DFT results

Crystal & Symmetry & Functional & Result \\
\hline
AlB6Cr4 MAB phase & - & DFT-r2SCAN & average phonon frequency of the Cr atoms 283 cm-1; average phonon frequency of the Al atoms 313 cm-1; average phonon frequency of the B atoms 656 cm-1 \\
HfNi4P2 & P42/mnm, no. 136 & DFT-r2SCAN & average phonon frequency of the Hf atoms 108 cm-1; average phonon frequency of the Ni atoms 202 cm-1; average phonon frequency of the P atoms 332 cm-1 \\
FMnP & P-1, no. 2 & DFT-r2SCAN & average phonon frequency of the Mn atoms 176 cm-1; average phonon frequency of the P atoms 262 cm-1; average phonon frequency of the F atoms 254 cm-1 \\
BaO12Sn4Zn3 & Im-3, no. 204 & DFT-r2SCAN & average phonon frequency of the Ba atoms 142 cm-1; average phonon frequency of the Zn atoms 160 cm-1; average phonon frequency of the Sn atoms 212 cm-1; average phonon frequency of the O atoms 428 cm-1 \\
B4Mn2W & Immm, no. 71 & DFT-r2SCAN & average phonon frequency of the W atoms 157 cm-1; average phonon frequency of the Mn atoms 257 cm-1; average phonon frequency of the B atoms 604 cm-1 \\
CdCsTbTe3 & Cmcm, no. 63 & r2SCAN+rVV10 & average phonon frequency of the Cs atoms 53 cm-1; average phonon frequency of the Tb atoms 88 cm-1; average phonon frequency of the Cd atoms 100 cm-1; average phonon frequency of the Te atoms 97 cm-1 \\
2H-tungsten disulfide & P63/mmc, no. 194 & r2SCAN+rVV10 & average phonon frequency of the W atoms 176 cm-1; average phonon frequency of the S atoms 338 cm-1 \\
CrS8V4 & P63/mmc, no. 194 & DFT-r2SCAN & average phonon frequency 283 cm-1; T_D derived from the average phonon frequency 543 K; widest phononic band gap 0 cm-1; zero-point energy 52.7 meV/atom; isochoric specific heat capacity (298 K) 0.537 J/(g K) \\
AuAlSe2 & Ibam & r2SCAN+rVV10 & average phonon frequency of the Au atoms 72 cm-1; average phonon frequency of the Al atoms 306 cm-1; average phonon frequency of the Se atoms 159 cm-1 \\
La2N2Se & C2/c & DFT-r2SCAN & average phonon frequency of the La atoms 123 cm-1; average phonon frequency of the N atoms 459 cm-1; average phonon frequency of the Se atoms 135 cm-1 \\
Cu7Mn & Fm-3m, no. 225 & DFT-r2SCAN & average phonon frequency of the Mn atoms 207 cm-1; average phonon frequency of the Cu atoms 162 cm-1 \\
Ba5Sb3F & I4/mcm & r2SCAN+rVV10 & average phonon frequency of the Ba atoms 75 cm-1; average phonon frequency of the Sb atoms 84 cm-1; average phonon frequency of the F atoms 218 cm-1 \\